First-principles data

We ran DFT (PBEsol) on SrRuO3 in I4/mcm and found that its DOS near E_F (about ±0.4 eV) is 0.577 states/eV per atom, its spin polarisation of the electronic states near the Fermi level is -16.56 % and its maximum spin magnetic moment on a single atom is 1.093 μB. In the lab, SrRuO3 (perovskite, Pnma) shows an ordered moment of 1.4 μB (for Ru, neutron diffraction).
When a Si_{Ir} (q = 0) center in orthorhombic TiIrSi in Pnma, orthorhombic (cell size N_atoms = 24) is calculated with DFT (PBE) (remark: doubtful: the average over energy may be far from the value at the Fermi level itself, and can even change the other way), the DOS near E_F (about ±0.4 eV) is 0.583 states/eV per atom.
When tetragonal BaTiGe in P4/nmm, tetragonal (-1.6% biaxial strain in the (001) plane) is calculated with r2SCAN meta-GGA, the DOS near E_F (about ±0.4 eV) is 1.054 states/eV per atom.
We ran r2SCAN meta-GGA on a Hg_{Al} center (11-fold site) in trigonal Cu2Al3 in P-3m1, trigonal (+1.6% (0001) epitaxial strain, dopant fraction 1/27) and found that its DOS near E_F (about ±0.4 eV) is 0.251 states/eV per atom.
We ran revPBE on a Ti_{W} center in α-W (sublattice concentration 1/32) and found that its DOS near E_F (about ±0.4 eV) is 0.436 states/eV per atom.
We ran DFT-LDA on a Se_{W} (q = 0) center (site 1 of 2) in orthorhombic NbW2MoSe8 in Pmm2, orthorhombic (cell size N_atoms = 24) and found that its DOS near E_F (about ±0.4 eV) is 0.247 states/eV per atom.
When a Ga_{Ge} center (next to 3 Ag and 6 Sc) in hexagonal ScAgGe in P-62m, hexagonal (sublattice concentration 1/9) is calculated with DFT (PBEsol), the DOS near E_F (about ±0.4 eV) is 0.283 states/eV per atom.
We ran r2SCAN meta-GGA on monoclinic ZrTaMoWSi8 in P2, monoclinic and found that its DOS near E_F (about ±0.4 eV) is 0.300 states/eV per atom and its E_mix (ref. ZrTaW2Si8 and ZrTaMo2Si8, both C222) is -0.362 meV atom⁻¹.
When B2 AlRh is calculated with PW91 (remark: doubtful), the DOS near E_F (about ±0.4 eV) is 0.308 states/eV per atom.
We ran optB88-vdW on a N_{Se} center (next to 3 Nb) in trigonal WNbS2Se2 in P3m1, trigonal (sublattice concentration 1/8) and found that its DOS near E_F (about ±0.4 eV) is 0.376 states/eV per atom.
We ran DFT (PBE) on monoclinic WMoSi4 in P21/m, monoclinic and found that its DOS near E_F (about ±0.4 eV) is 0.120 states/eV per atom.
We ran r2SCAN+D3(BJ)-ATM on Hf3Zr3Pd2Si8 in Pm and found that its DOS near E_F (about ±0.4 eV) is 0.361 states/eV per atom.
We ran DFT-LDA on a Bi_{Hf} center (site 2 of 2) in orthorhombic Hf3ZrN4 in Imm2, orthorhombic (6.67% Bi substitution) and found that its DOS near E_F (about ±0.4 eV) is 0.244 states/eV per atom.
We ran DFT (PBE) on a V_{Nb} (q = 0) center in Nb2AlC MAX phase in P63/mmc, hexagonal (cell size N_atoms = 32) and found that its DOS near E_F (about ±0.4 eV) is 0.402 states/eV per atom.
When hexagonal Pd6SiGe2 in P-6, hexagonal is calculated with r2SCAN meta-GGA, the DOS near E_F (about ±0.4 eV) is 0.207 states/eV per atom.
When a V_{Se} (q = 0) center (site 1 of 4) in orthorhombic NbW3Se8 in Pmm2, orthorhombic (cell size N_atoms = 24) is calculated with r2SCAN+D3(BJ), the DOS near E_F (about ±0.4 eV) is 0.281 states/eV per atom.
We ran LDA (VWN) on an In_{Pt} center (next to 2 S and 4 Se) in monoclinic Pt2SSe3 in Pm, monoclinic (25% In substitution) and found that its DOS near E_F (about ±0.4 eV) is 0.274 states/eV per atom.
When a Ga_{Au} center (site 1 of 3) in trigonal Au2CuSn3 in P-31m, trigonal (25% Ga substitution) is calculated with WC, the DOS near E_F (about ±0.4 eV) is 0.393 states/eV per atom.
When tetragonal Ag2CdNI in P4/mmm, tetragonal is calculated with SCAN, the DOS near E_F (about ±0.4 eV) is 0.088 states/eV per atom.
When a V_{Ir} (q = 0) center in CsCl-type IrAl (cell size N_atoms = 32) is calculated with rev-vdW-DF2 (remark: doubtful), the DOS near E_F (about ±0.4 eV) is 0.198 states/eV per atom.
When a Pb_{Sn} center in tetragonal KSnO3 in P4mm, tetragonal (25% Pb substitution) is calculated with PBE+D3 (remark: doubtful), the DOS near E_F (about ±0.4 eV) is 0.762 states/eV per atom.
We ran PBE+rVV10L on orthorhombic NiPtAl14 in Cmmm, orthorhombic and found that its DOS near E_F (about ±0.4 eV) is 0.355 states/eV per atom.
We ran DFT (PBEsol) on an In_{Al} center in hexagonal CoAl in P63/mmc, hexagonal (12.5% In substitution) and found that its DOS near E_F (about ±0.4 eV) is 0.877 states/eV per atom, its spin polarisation of the electronic states near the Fermi level is -30.78 %, its total spin magnetic moment of the cell is 4.878 μB and its maximum spin magnetic moment on a single atom is 0.652 μB.
We ran AM05 on a V_{In} (q = 0) center in L12 YIn3 (cell size N_atoms = 32) and found that its DOS near E_F (about ±0.4 eV) is 0.418 states/eV per atom.